Computed values

Mg9Ag6Sb8(111) slab (F-43m, cubic)
functional: r²SCAN
remark: may be polar
specific surface energy: 0.49 J m-2